r2SCAN-D4//ωB97X-D3(BJ) run on gas-phase DI channel e⁻ + C2F2 → 2e⁻ + C2F⁺ + F, parent molecule: difluoroacetylene finished: Eth (thermochemical, 0 K) = 16.21 eV
r2SCAN meta-GGA run on beta-gallia (space group C2/m), H interstitial adjacent to N at the O position, charge 0, at a 3-fold site of O, Cs symmetry, atom: the defect's H, with 1 N as neighbours finished: largest principal self-force constant with all other atoms frozen = 35.7 eV/Å², second-largest eigenvalue of the single-atom Hessian (all other atoms frozen) = 5.32 eV/Å², on-site force constant along the softest direction (all other atoms fixed) = 5.06 eV/Å², harmonic zero-point energy difference (H minus D) = 97 meV
CCSD(T)//ωB97X-D3(BJ) run on the gas-phase dissociation SnH2(PMe3) → SnH2 + PMe3 (remark: not checked against measurements) finished: dissociation energy at 0 K = 1.15 eV
transition-state theory on r2SCAN+rVV10 run on bare Ru(0001) slab, diethyl sulfide adsorbed, 1.01 nm² of surface per supercell finished: Ea(molecular desorption, 250 °C) in the Arrhenius rate law = 2.34 eV, log10 of the attempt frequency for molecular desorption in s⁻¹ at 250 °C = 17.2, 150 °C rate constant for desorption as the intact molecule, as log10(k/s⁻¹) = -10.7, 250 °C rate constant for desorption as the intact molecule, as log10(k/s⁻¹) = -5.4, 350 °C rate constant for desorption as the intact molecule, as log10(k/s⁻¹) = -1.8, 450 °C rate constant for desorption as the intact molecule, as log10(k/s⁻¹) = 0.8
r2SCAN on HSE06 geometries run on α-quartz SiO2 (space group P3221), Mg on Si's site next to a vacancy of O, charge +1, spin 1/2, about C1 symmetry, nucleus: O with 2 Si at 1.60 to 1.63 Å, 2.51 Å from the atom with the most spin (remark: HSE06, which gave the structure, may spread the hole too far) finished: electric quadrupole interaction constant eQV_zz/h of O-17 = -4.86 MHz, net spin within the atom's Voronoi cell = 0.064 electrons
r2SCAN-D4//ωB97X-D3(BJ) run on gas-phase dissociative ionization e⁻ + Ru(allyl)2(CO) → Ru(allyl)2 + CO⁺ + 2 e⁻ (remark: not checked against measurements; a ground state's spin is unsure) finished: Eth (thermochemical, 0 K) = 16.06 eV
B2GP-PLYP-D3(BJ)//ωB97X-D3(BJ) run on gas-phase dissociative electron attachment e⁻ + SnCl4(NMe3) → SnCl4⁻ + NMe3 (remark: not checked against measurements) finished: Eth (thermochemical, 0 K) = -1.58 eV
r2SCAN+rVV10 run on initially unpassivated, dimerized silicon (100) in the buckled p(2×2) structure, after taking up 0.8 HCl per nm² by adsorption, removal of one surface atom as SiCl(g), periodic surface cell, 1.18 nm² in area (remark: not checked against measurements; an upper bound) finished: removal energy of the most easily removed site found, with surface species providing any ligands = 6.36 eV
PBE0-D3(BJ) run on gaseous Ta(NtBu)H3 finished: central-atom-to-ligand Ta-N distance = 1.732 Å, central-atom-to-ligand Ta-H distance = 1.781 Å, IAO atomic charge at the Ta center = 1.15 e, Bader partial charge on the Ta centre = 2.23 e
RPBE//rev-vdW-DF2 run on reaction Co(CH3N(CH3)CH2CHN(CH3)CH3)* → Co* + CH3N(CH3)CH2CHN(CH3)CH3* on Al/Co-terminated CoAl(110) finished: forward barrier Ea,fwd, referenced to the adsorbed reactant = 1.62 eV
HSE06 on r2SCAN geometries run on aluminum nitride (space group P63mc), As_N at the (0001) I1 stacking fault, charge state 0 (remark: not checked against measurements) finished: E_seg at the site nearest the fault plane, negative for binding = -0.262 eV
r2SCAN meta-GGA run on amorphous InGaZnO4 with a low mass density of 5.53 g cm⁻³, O atom (bonded to 2 In and 1 Ga; 2.59 Å from the defect) at an O vacancy (charge +2; the missing O was bonded to 1 In and 2 Ga; nearest metals In at 2.1 Å, Ga at 2.6 Å, Ga at 2.6 Å, In at 3.3 Å and Zn at 3.4 Å) (remark: such values missed their lab check; a learned potential made the glass) finished: ¹⁷O quadrupolar coupling constant C_Q = -3.26 MHz, EFG asymmetry parameter η = 0.85